Crystal & Symmetry & System & Theory & Remark & Result & lab value \\
\hline
rhombohedral Sb3 Sc1 Se2 Te4 & R3m & - & PET-OMat-S+D3(BJ) (machine-learned potential) & - & bulk modulus 34 GPa & - \\
rhombohedral Cd1 Mn1 O6 Ti2 & R-3 & R-3 order with 0% unlike pairs & SevenNet-l3i5 (machine-learned potential) & not the ground state & energy relative to the R3 order 4.834 meV/atom & - \\
hexagonal ordered InGa₀.₅Al₀.₅Se₃ & P-6m2 & - & MACE-MPA-0 (machine-learned potential) & - & shear modulus (Hill average) 13.58 GPa; Young's modulus (Hill average) 37.76 GPa; elastic constant C11 77.78 GPa; elastic constant C12 68.36 GPa; elastic constant C13 32.43 GPa; elastic constant C33 97.71 GPa & - \\
hexagonal Gd3 Pt3 Tb2 & P6₃/mcm & - & PBE+U & - & volume 24.9 Å³/atom & - \\
HfSSe & - & sheet, +2% biaxial strain in its plane & r2SCAN+rVV10 & doubtful & ionization energy 6.31 eV & - \\
HgGeNAs & P3m1 & - & PET-OMAD-S (machine-learned potential) & - & shear modulus (Hill average) 29.34 GPa; Young's modulus (Hill average) 77.25 GPa; elastic constant C11 116.2 GPa; elastic constant C12 52.63 GPa; elastic constant C13 34.29 GPa; elastic constant C33 157.3 GPa & - \\
monoclinic Ag1 Ba1 F6 Mn1 & Cc & - & r2SCAN & - & largest spin moment on one atom 3.770 μB & - \\
orthorhombic Mn1 Rb2 S2 & Ibam & - & rVV10 & - & largest spin moment on one atom 4.179 μB & - \\
Co4GePb & P-6m2 & - & SevenNet-0 (machine-learned potential) & - & lowest optical phonon at the zone centre (negative if imaginary) -99.77 cm⁻¹ & - \\
orthorhombic Br1 Cr1 N1 & Cmmm & at 6 GPa & PBEsol & - & net magnetic moment 0.59 μB/atom & - \\
In2GaAl3P6 & Cm & - & MACE-MPA-0 (machine-learned potential) & - & lowest optical phonon at the zone centre (negative if imaginary) 65.94 cm⁻¹ & - \\
KEuPd5Zn5 & Cmm2 & - & revPBE+U & - & net magnetic moment 0.60 μB/atom & - \\
trigonal Al1 Ga2 N3 & P3m1 & +3% biaxial strain in the (0001) plane & PBEsol & - & strain normal to the (0001) plane -1.200 % & - \\
tetragonal Ga1 N3 Sc2 & I4/mmm & on the lattice of Sc2InN3 & HSEsol & - & calculated band gap 1.63 eV & - \\
rhombohedral ordered AlAs₀.₅Sb₀.₅ & R3m & - & PET-MAD-S 1.6 (machine-learned potential) & - & formation energy -0.40 eV/atom & - \\
cubic vanadium(II) oxide & Pm-3m & - & r2SCAN & - & Poisson's ratio (Hill average) 0.252; longitudinal speed of sound in a polycrystal 9.452 km/s; transverse speed of sound in a polycrystal 5.446 km/s; elastic Debye temperature 840.5 K & VO (Fm-3m): Debye temperature = 614 K \\